DFT results

At the DFT (r2SCAN) level, the 12 Zn atoms in amorphous In-Ga-Zn oxide (In:Ga:Zn = 2:3:1) (defect-free, quenched sample 6) (remark: such values missed their lab check; a learned potential made the glass) shows an absolute zinc-67 quadrupolar coupling C_Q averaged over all zinc atoms of 23.3 MHz and a magnitude of the ⁶⁷Zn quadrupole coupling constant C_Q averaged over the 9 atoms with 4 O nearest neighbors of 21.4 MHz.

According to DFT (r2SCAN), the 12 Zn atoms in amorphous In-Ga-Zn oxide (In:Ga:Zn = 1:4:1) (defect-free, quenched sample 6) (remark: such values missed their lab check; a learned potential made the glass) has an absolute zinc-67 quadrupolar coupling C_Q averaged over all zinc atoms of 22.8 MHz, a magnitude of the ⁶⁷Zn quadrupole coupling constant C_Q averaged over the 9 atoms with 4 O nearest neighbors of 25.0 MHz and a magnitude of the ⁶⁷Zn quadrupole coupling constant C_Q averaged over the 3 atoms with 5 O nearest neighbors of 16.2 MHz.

At the DFT (r2SCAN) level, the 6 Zn atoms in amorphous In-Ga-Zn oxide (In:Ga:Zn = 10:1:1) (defect-free, quenched sample 5) (remark: such values missed their lab check; a learned potential made the glass) shows an absolute zinc-67 quadrupolar coupling C_Q averaged over all zinc atoms of 20.3 MHz, a magnitude of the ⁶⁷Zn quadrupole coupling constant C_Q averaged over the 3 atoms with 4 O nearest neighbors of 20.8 MHz and a magnitude of the ⁶⁷Zn quadrupole coupling constant C_Q averaged over the 3 atoms with 5 O nearest neighbors of 19.8 MHz.